At the r2SCAN with HSE06 band edges level, antisite Lu on the Ti sublattice (Lu_Ti) in Lu₂Ti₄O₁₁ [C2/c] (Wyckoff position 8f (0.03, 0.48, 0.4)) (remark: further charges may be stable) shows an emission width at 300 K (electron capture at charge 0) of 0.69 eV.